DFT results

According to RPBE//rev-vdW-DF2, the (10-10) surface of TaSi2 (P6422) (outer planes as cut: Ta2/Si/Si2/Ta at depths of 0.0/0.8/1.4/2.1 Å) (remark: not checked against measurements) has a surface energy σ (at mid-range chemical potentials) of 2.95 J/m2. According to r2SCAN+rVV10//rev-vdW-DF2, solid W(C4H6F3O)4O (C4H6F3O has SMILES CC(C)([O-])C(F)(F)F) (crystalline molecular solid, C2/c symmetry, primitive-cell Z = 2) (remark: the same calculation in rev-vdW-DF2 missed its lab check on differences between like compounds; melting and decomposition are ignored; a very soft mode may overstate the entropy and pressure) has a log10 of the vapor pressure in Pa at 25 °C of -7.0, a log10 of the vapor pressure in Pa at 100 °C of -2.1, a log10 of the vapor pressure in Pa at 150 °C of 0.1, a log10 of the vapor pressure in Pa at 200 °C of 1.9 and a temperature for a sublimation pressure of 1 Torr of 479 K. According to ωB97M-V//PBE0-D3(BJ), the gas-phase reaction Ti(SiH3)(OMe)3 → Ti(OMe)3 + SiH3 (remark: not checked against measurements) has a BDE at 298 K of 193.9 kJ/mol, a ΔrG (298 K, 1 bar) of 137 kJ/mol, a ΔrG (500 K, 1 bar) of 96 kJ/mol and a ΔrG (700 K, 1 bar) of 56 kJ/mol. At the HSE06 ΔSCF on r2SCAN+rVV10 geometries level, a C atom (in a molecule with no bond to the surface; bonded to 2 H, C and Ru; one of 2 alike) of intact adsorbed (2,4-dimethylpentadienyl)(ethylcyclopentadienyl)ruthenium on amorphous SiO₂ bearing 4.1 OH groups per square nanometer (surface coverage 0.69 nm⁻²) (remark: not checked against measurements; one small patch, and a learned potential made the glass; the surface is metastable, as it has a lower form) shows a core-level C 1s binding-energy shift (relative to C bonded to 2 H, C and Ru in gaseous Ru(EtCp)(dmpd)) of 0.21 eV. According to rev-vdW-DF2, one silicon atom replacing a host atom in the outermost atomic plane of the stepped (211) face of rhodium has a z(Si) − z(top atoms of clean surface) of -0.19 angstrom, a deviation of the silicon atom from the regular lattice position of 0.20 angstrom, a shortest d(Si–Rh) of 2.46 angstrom, a q_Bader(Si) of 0.54 e and a maximum host-atom displacement of 0.07 angstrom. According to ωB97M-V//ωB97X-D3(BJ), the gas-phase dissociation SnEtCl⁻ → SnEt⁻ + Cl (remark: not checked against measurements) has an E_diss at 0 K of 4.36 eV. According to ωB97M-V//r2SCAN+rVV10, SiH2I2 adsorbed on a free monolayer of MoS2 (coverage 0.72 per nm², intact) (remark: not checked against measurements) has a binding energy to the surface (negative if bound) of -0.55 eV. At the RPBE//rev-vdW-DF2 level, the reaction MoOCl4(g) + 2 H2O(g) → Mo(s) + 3/2 O2(g) + 4 HCl(g) (remark: this method missed its lab check, putting depositions too far uphill) shows a ΔE_elec of reaction of 7.76 eV, a Gibbs free energy change at 200 °C for gaseous reactants and products each at 1 bar of 5.81 eV, a Gibbs free energy change at 300 °C for gaseous reactants and products each at 1 bar of 5.48 eV and a Gibbs free energy change at 400 °C for gaseous reactants and products each at 1 bar of 5.15 eV. According to r2SCAN+rVV10, atomic H adsorbed on θ-TaN(0001), with a full layer of NH in the places of the next N (coverage of 1.12 nm⁻²) (remark: not checked against measurements; an idealized termination) has a binding energy to the surface (negative if bound) of -2.46 eV and an adsorption energy E_ads, with ½ E(H₂) as the adsorbate reference of -0.13 eV. At the CCSD(T)//ωB97X-D3(BJ) level, the gas-phase protolysis Ni(CH2CHCH2)Cp + HCl → Ni(CH2CHCH2)Cl + CpH (remark: the same calculation in ωB97M-V missed its lab check on transition metals' reaction enthalpies; a large T1 diagnostic) shows a ΔH of reaction at 298 K of 66.7 kJ/mol. At the r2SCAN level, an O atom (bonded to 3 Ga at 1.86 to 1.89 Å) (the higher in coupling of 2 such) in a-In–Ga–Zn–O with cation ratio In:Ga:Zn = 1:3:2 (defect-free, melt-quenched sample 4) (remark: such values missed their lab check; a learned potential made the glass) shows a nuclear quadrupole coupling constant C_Q of ¹⁷O of 6.22 MHz and a η (EFG) of 0.13. According to r2SCAN, an O atom (bonded to 3 In and 1 Zn; 3.76 Å from the defect) at interstitial H (charge -1; as a hydroxyl; nearest metals Zn at 2.5 Å, Zn at 2.5 Å, Zn at 2.6 Å, In at 2.7 Å and In at 2.7 Å) in a-In–Ga–Zn–O with cation ratio In:Ga:Zn = 2:1:3 (remark: not checked against measurements; a learned potential made the glass; metals trap two of the electrons, and in HSE06 such forms are almost never as stable as charge +1; includes a lasting rearrangement of the glass; without the cell's charged background, about 0.2 eV higher per unit of positive charge; with the core hole its sign may differ) has an initial-state chemical shift of the O 1s binding energy from its mean in the defect-free film of 0.17 eV and a ΔEB(O 1s, initial state) with respect to the same site in the defect-free cell of 0.01 eV. At the HISS level, a substitutional La impurity at the Hf site paired with the H interstitial (La_Hf–Hᵢ) in m-HfO₂ (overall spin moment 2 μB when the defect charge is +2, 1 μB when it is +1) (remark: the same atoms are lower as another defect; the host itself traps this carrier about as well; this method missed its lab check) shows a (2+/+) thermodynamic transition level above the valence band edge of 0.79 eV and a (2+/+) thermodynamic transition level below the conduction band edge of 5.79 eV. According to PBEsol + a wind-force scattering model, the migration of a substitutional Pt impurity atom into a neighboring V_Au in cubic Au (Fm3̄m, no. 225) (jump vector (0, 0.5, 0.5) in fractional coordinates, jump length 2.92 Å) (remark: the same calculation in r2SCAN missed its lab check) has a K (= Z*w·ρ, j ∥ jump direction, negative along the electron flow) of -138 μΩ cm. According to transition-state theory on ωB97M-V//r2SCAN+rVV10, the reaction N-H* + BCl3 → N-BCl2* + HCl on amorphous Si₃N₄ with 4.3×10¹⁴ cm⁻² NH₂ and 4.3×10¹⁴ cm⁻² NH (10 Pa gas pressure, 1.16 nm² cell) (remark: r2SCAN+rVV10 missed its lab check on sticking probabilities; includes a surface proton's move; its edge-sharing tetrahedra may be unusually reactive; one patch of a glass that a learned potential made; the adsorbed by-product has given its proton to another atom; the slab has a lower form) has a log10 of the net turnover frequency in s⁻¹ at 150 °C, neglecting competing reactions of 3.9, a log10 of the net turnover frequency in s⁻¹ at 250 °C, neglecting competing reactions of 4.3, a log10 of the net turnover frequency in s⁻¹ at 350 °C, neglecting competing reactions of 4.3 and a log10 of the net turnover frequency in s⁻¹ at 450 °C, neglecting competing reactions of 4.3. At the PBEsol on HSE06 geometries level, a substitutional Li impurity at the Zn site paired with a substitutional Si impurity at the Ga site (LiZn–SiGa) in monoclinic InGaZnO₄ (indium gallium zinc oxide) (P2/m, no. 10) (Ga and Zn ordered in rows, charge +1, spin 1/2, about C1 symmetry, nucleus: Si with 4 O at 1.64 to 1.68 Å, part of the defect, 5.08 Å from the atom with the most spin) (remark: the isotropic part lacks core polarization) shows an isotropic ²⁹Si hyperfine parameter A_iso of 0.12 MHz and an axial spin-dipolar term b of the ²⁹Si A-tensor (A∥ = a_iso + 2b) of -0.08 MHz.